Calculated properties

Compound  Space group  System  Theory  Result  experimental value
CuAgP2N4  P222_1, no. 17  2:2 superlattice  HSE06  calculated density 5.819 g/cm³; average nearest-neighbor distance ⟨d_NN⟩ 1.789 Å; a-axis lattice constant 4.686 Å; unit-cell edge length b 7.514 Å; unit-cell parameter c 4.691 Å; average distance from Cu to its 4 nearest neighbors 2.230 Å  -
Al2SeSBrCl  Pm, no. 6  1:1 superlattice  HSE06+D3  calculated density 2.974 g/cm³; average nearest-neighbor distance ⟨d_NN⟩ 2.224 Å; a-axis lattice constant 6.437 Å; unit-cell edge length b 3.719 Å; unit-cell parameter c 13.08 Å; β (conventional cell) 90.00 degrees  -
CoNiPt2  Pmmm, no. 47  1:1 superlattice  PBEsol  calculated density 16.37 g/cm³; average nearest-neighbor distance ⟨d_NN⟩ 2.613 Å; a-axis lattice constant 2.667 Å; unit-cell edge length b 3.616 Å; unit-cell parameter c 5.339 Å; average distance from Ni to its 12 nearest neighbors 2.633 Å  -
YLuH2ClI3  P3m1, no. 156  1:1 superlattice  HSE06+D3  calculated density 5.684 g/cm³; average nearest-neighbor distance ⟨d_NN⟩ 2.621 Å; a-axis lattice constant 3.888 Å; unit-cell parameter c 15.22 Å; average distance from Y to its 3 nearest neighbors 2.245 Å; average distance from Lu to its 3 nearest neighbors 2.245 Å  -
Hf4C  Pm-3m, no. 221  -  r2SCAN  calculated density 12.82 g/cm³; a-axis lattice constant 4.547 Å; average distance from Hf to its 2 nearest neighbors 2.509 Å  -
BaSrSb4  Pm  1 + 1 superlattice  r2SCAN  calculated density 5.719 g/cm³; average nearest-neighbor distance ⟨d_NN⟩ 3.111 Å; a-axis lattice constant 5.055 Å; unit-cell edge length b 4.363 Å; unit-cell parameter c 9.540 Å; β (conventional cell) 100.7 degrees  -
Fe4MnCoPt4Ni2  P4mm, no. 99  1:1 superlattice  PBEsol  calculated density 13.50 g/cm³; average nearest-neighbor distance ⟨d_NN⟩ 2.564 Å; a-axis lattice constant 2.657 Å; unit-cell parameter c 21.52 Å; average distance from Co to its 12 nearest neighbors 2.576 Å; average distance from Mn to its 12 nearest neighbors 2.616 Å  -
V4MoWMnFe  Pmm2  1 + 1 superlattice  PBEsol  calculated density 9.637 g/cm³; average nearest-neighbor distance ⟨d_NN⟩ 2.483 Å; a-axis lattice constant 2.951 Å; unit-cell edge length b 4.175 Å; unit-cell parameter c 8.313 Å; average distance from Mo to its 14 nearest neighbors 2.754 Å  -
HfZrGa2Sn4  Cmme, no. 67  2:2 superlattice  r2SCAN  calculated density 8.546 g/cm³; average nearest-neighbor distance ⟨d_NN⟩ 3.004 Å; a-axis lattice constant 6.039 Å; unit-cell edge length b 9.350 Å; unit-cell parameter c 12.17 Å; average distance from Zr to its 12 nearest neighbors 3.129 Å  -
BaPbZn2Sb2F2  P4mm, no. 99  1:1 superlattice  r2SCAN  calculated density 6.780 g/cm³; average nearest-neighbor distance ⟨d_NN⟩ 2.664 Å; a-axis lattice constant 4.348 Å; unit-cell parameter c 9.807 Å; average distance from Pb to its 4 nearest neighbors 2.673 Å; average distance from Ba to its 4 nearest neighbors 2.572 Å  -
LaFeO3  Pm-3m  -  PBEsol  calculated density 7.303 g/cm³; average nearest-neighbor distance ⟨d_NN⟩ 2.061 Å; a-axis lattice constant 3.808 Å; average distance from Fe to its 6 nearest neighbors 1.904 Å  LaFeO3 (orthorhombic, Pnma): density 6.63 g/cm³
Zr2Ta2Pt4SiGe3  P1, no. 1  2:2 superlattice  r2SCAN  calculated density 13.35 g/cm³; average nearest-neighbor distance ⟨d_NN⟩ 2.547 Å; a-axis lattice constant 6.552 Å; unit-cell edge length b 7.574 Å; unit-cell parameter c 7.873 Å; average distance from Zr to its 15 nearest neighbors 3.056 Å  -
HfTiGe  P4/nbm, no. 125  2:2 superlattice  r2SCAN  calculated density 9.334 g/cm³; average nearest-neighbor distance ⟨d_NN⟩ 2.681 Å; a-axis lattice constant 6.406 Å; unit-cell parameter c 10.37 Å; average distance from Hf to its 15 nearest neighbors 3.142 Å; average distance from Ti to its 15 nearest neighbors 3.098 Å  -
CsPbP  R3m  -  HSE06  calculated density 5.729 g/cm³; average nearest-neighbor distance ⟨d_NN⟩ 2.976 Å; a-axis lattice constant 4.242 Å; unit-cell parameter c 20.70 Å; average distance from P to its 3 nearest neighbors 2.760 Å  -
Mg2Zn2SSe3  Fmm2, no. 42  3:3 superlattice  HSE06  calculated density 3.919 g/cm³; average nearest-neighbor distance ⟨d_NN⟩ 2.447 Å; a-axis lattice constant 8.107 Å; unit-cell edge length b 8.118 Å; unit-cell parameter c 34.64 Å; average distance from Zn to its 4 nearest neighbors 2.452 Å  -
RhAuCd4  P4/mmm  -  r2SCAN  calculated density 9.408 g/cm³; average nearest-neighbor distance ⟨d_NN⟩ 2.740 Å; a-axis lattice constant 4.447 Å; unit-cell parameter c 6.690 Å; average distance from Cd to its 10 nearest neighbors 3.040 Å  -
Sc2TaNbN4  R3m  1 + 1 superlattice  r2SCAN  calculated density 7.974 g/cm³; average nearest-neighbor distance ⟨d_NN⟩ 2.192 Å; a-axis lattice constant 3.052 Å; unit-cell parameter c 32.51 Å; average distance from Nb to its 6 nearest neighbors 2.223 Å; average distance from Ta to its 6 nearest neighbors 2.218 Å  -
NbRuCo  P6_3/mmc, no. 194  -  r2SCAN  calculated density 10.27 g/cm³; average nearest-neighbor distance ⟨d_NN⟩ 2.508 Å; a-axis lattice constant 4.216 Å; unit-cell parameter c 5.312 Å; average distance from Nb to its 11 nearest neighbors 2.659 Å  -
TaNbWAl  P4/mmm, no. 123  4:4 superlattice  r2SCAN  calculated density 11.94 g/cm³; average nearest-neighbor distance ⟨d_NN⟩ 2.796 Å; a-axis lattice constant 3.335 Å; unit-cell parameter c 24.24 Å; average distance from Ta to its 14 nearest neighbors 2.985 Å; average distance from Nb to its 14 nearest neighbors 2.990 Å  -
SrMg2SnGe  I4mm, no. 107  3:3 superlattice  r2SCAN  calculated density 4.245 g/cm³; average nearest-neighbor distance ⟨d_NN⟩ 2.924 Å; a-axis lattice constant 4.635 Å; unit-cell parameter c 35.79 Å; average distance from Sn to its 5 nearest neighbors 2.878 Å; average distance from Ge to its 5 nearest neighbors 2.738 Å  -
Zn2SiGeP2Sb2  P1, no. 1  3:3 superlattice  HSE06  calculated density 4.762 g/cm³; average nearest-neighbor distance ⟨d_NN⟩ 2.395 Å; a-axis lattice constant 5.776 Å; unit-cell edge length b 5.778 Å; unit-cell parameter c 17.24 Å; average distance from Si to its 4 nearest neighbors 2.425 Å  -
YSiGe  I-4m2, no. 119  1:1 superlattice  r2SCAN  calculated density 5.135 g/cm³; average nearest-neighbor distance ⟨d_NN⟩ 2.623 Å; a-axis lattice constant 3.941 Å; unit-cell parameter c 15.79 Å; average distance from Si to its 3 nearest neighbors 2.412 Å; average distance from Ge to its 3 nearest neighbors 2.512 Å  -
AgAuGa2S4  I-4, no. 82  1:1 superlattice  PBEsol  calculated density 5.612 g/cm³; average nearest-neighbor distance ⟨d_NN⟩ 2.356 Å; a-axis lattice constant 5.640 Å; unit-cell parameter c 10.65 Å; average distance from Ag to its 4 nearest neighbors 2.494 Å; average distance from Au to its 4 nearest neighbors 2.485 Å  -
NpAl2  P6/mmm, no. 191  -  PBEsol  calculated density 8.877 g/cm³; average nearest-neighbor distance ⟨d_NN⟩ 2.757 Å; a-axis lattice constant 4.747 Å; unit-cell parameter c 2.790 Å; average distance from Al to its 11 nearest neighbors 2.932 Å  NpAl2 (Fd-3m): density 8.189 g/cm³ (X-ray density)